We ran r2SCAN on an O atom (bonded to 2 In and 1 Zn; 2.99 Å from the defect) at an O vacancy holding one H (charge +1; as H on metal; the missing O was bonded to 1 In, 1 Ga and 2 Zn; nearest metals Ga at 1.9 Å, Zn at 2.1 Å, Zn at 2.5 Å, In at 2.6 Å and Ga at 3.5 Å) in amorphous InGaZnO4 (cooled at 3 K/ps) (remark: such values missed their lab check; a learned potential made the glass) and found that its quadrupole coupling C_Q of ¹⁷O is 5.57 MHz and its field-gradient asymmetry η is 0.53.